DFT results

Calculations on trigonal GaInSiSe2 [No. 156] with r²SCAN+rVV10 yield a B0 of 35 GPa. Calculations on PbSn7O16 [P2] with r²SCAN+rVV10 yield a B0 of 194 GPa. With r²SCAN, we obtain for Ga2TaNb3O12 [Cmmm] a B0 of 242 GPa. With r²SCAN, we obtain for LaNiP2 [Pnma] a B0 of 97 GPa. With r²SCAN, we obtain for monoclinic HoYO4 [No. 8] a B0 of 156 GPa. With r²SCAN, we obtain for Lu2Sc3O7 [C2/m] a B0 of 191 GPa. Calculations on tetragonal ZnAg2SiTe4 [No. 121] with r²SCAN+rVV10 yield a B0 of 50 GPa. Calculations on 1T-NiLi2O2 with r²SCAN yield a B0 of 130 GPa. With PBEsol, we obtain for cubic Ru2NbTi [No. 225] a B0 of 245 GPa. Calculations on chalcopyrite InAgSe2 [No. 122] with r²SCAN+rVV10 yield a B0 of 54 GPa. In the lab, it shows a bulk modulus of 42 GPa (chalcopyrite). With r²SCAN, we obtain for orthorhombic OsMgSe4 [No. 33] a B0 of 95 GPa. With r²SCAN, we obtain for trigonal CaGe3Si4 [No. 164] a B0 of 75 GPa.